When the reaction CH3OH* + F* → CH3O* + HF* on Mo(110) precovered with 7.1 F per nm² (slab cell with a surface area of 1.12 nm²) is calculated with harmonic transition-state theory on RPBE//rev-vdW-DF2 (remark: the layer rearranges into a higher form than its reference, and a lower one may exist), the log10 of the forward rate constant in s⁻¹ (200 °C, per site at unit coverages) is 11.8, the log10 of the forward rate constant in s⁻¹ (300 °C, per site at unit coverages) is 12.3 and the log10 of the forward rate constant in s⁻¹ (400 °C, per site at unit coverages) is 12.7.
When the reaction Si2H6* → 2 SiH3* on Ru(0001) precovered with 11.8 Si per nm² (1.02 nm² cell) is calculated with harmonic transition-state theory on r²SCAN+rVV10//rev-vdW-DF2 (remark: the same calculation in rev-vdW-DF2 missed its lab check on clean surfaces' barriers; the layer has a lower arrangement that the search missed; a lower path, on which other bonds change too, may exist), the log10 of the forward rate constant in s⁻¹ (200 °C) is 5.0, the log10 of the forward rate constant in s⁻¹ (300 °C) is 6.1, the log10 of the forward rate constant in s⁻¹ (400 °C) is 6.9 and the log10 of the reaction probability per collision from the gas (300 °C) is -5.9.
We ran harmonic transition-state theory on r²SCAN+rVV10//rev-vdW-DF2 on the reaction CHNH2* → NH2* + CH* on Al/Ir-terminated IrAl(110) (remark: the same calculation in rev-vdW-DF2 missed its lab check on barriers) and found that its log10 of the forward rate constant in s⁻¹ (200 °C) is 0.9, its log10 of the forward rate constant in s⁻¹ (300 °C) is 3.1, its log10 of the forward rate constant in s⁻¹ (400 °C) is 4.6 and its log10 of the backward rate constant in s⁻¹ (300 °C, per site at unit coverages) is 4.3.
When the surface step cyclo[CH(SiCl)CHCHCHCH]* → cyclo[CH(Si)CHCHCHCH]* + Cl* on the Ru/Si-terminated CsCl-type RuSi(110) surface is calculated with harmonic transition-state theory on r²SCAN+rVV10//rev-vdW-DF2 (remark: the same calculation in rev-vdW-DF2 missed its lab check on barriers), the log10 of the forward rate constant in s⁻¹ (200 °C) is -0.7, the log10 of the forward rate constant in s⁻¹ (300 °C) is 1.6, the log10 of the forward rate constant in s⁻¹ (400 °C) is 3.2 and the log10 of the backward rate constant in s⁻¹ (300 °C, per site at unit coverages) is 9.4.
We ran harmonic transition-state theory on rev-vdW-DF2 on Ir(CF3C(O)CC(CF3)O)* → Ir* + CF3C(O)CC(CF3)O* on Ir(211) (remark: this method missed its lab check on barriers; the barrier may be too low, as DFT didn't follow the whole path) and found that its log10 of the forward rate constant in s⁻¹ (200 °C) is 3.2, its log10 of the forward rate constant in s⁻¹ (300 °C) is 4.9, its log10 of the forward rate constant in s⁻¹ (400 °C) is 6.1 and its log10 of the backward rate constant in s⁻¹ (300 °C, per site at unit coverages) is 4.7.
When decomposition of adsorbed CCCHCHCC to adsorbed CCHCHCC and adsorbed atomic carbon on Al/Ni-terminated NiAl(110) is calculated with harmonic transition-state theory on optB88-vdW//rev-vdW-DF2 (remark: the same calculation in rev-vdW-DF2 missed its lab check on barriers), the log10 of the forward rate constant in s⁻¹ (200 °C) is -6.3, the log10 of the forward rate constant in s⁻¹ (300 °C) is -3.0, the log10 of the forward rate constant in s⁻¹ (400 °C) is -0.7 and the log10 of the backward rate constant in s⁻¹ (300 °C, per site at unit coverages) is 1.6.
We ran harmonic transition-state theory on optB88-vdW//rev-vdW-DF2 on SiHF* dissociation to SiF* and H* on Mo/Si-terminated t-MoSi2(110) (remark: the same calculation in rev-vdW-DF2 missed its lab check on barriers) and found that its log10 of the forward rate constant in s⁻¹ (200 °C) is 7.1, its log10 of the forward rate constant in s⁻¹ (300 °C) is 8.2, its log10 of the forward rate constant in s⁻¹ (400 °C) is 9.0 and its log10 of the backward rate constant in s⁻¹ (300 °C, per site at unit coverages) is 8.1.
We ran harmonic transition-state theory on rev-vdW-DF2 on H loss from CH3CHCH3* to give CH3CCH3* and H* on Si-terminated C49-TiSi2(021) (a axis shortest, b axis longest) (remark: this method missed its lab check on barriers; the saddle has no imaginary mode on a rigid slab) and found that its log10 of the forward rate constant in s⁻¹ (200 °C) is 2.9, its log10 of the forward rate constant in s⁻¹ (300 °C) is 4.6, its log10 of the forward rate constant in s⁻¹ (400 °C) is 5.8 and its log10 of the backward rate constant in s⁻¹ (300 °C, per site at unit coverages) is 9.1.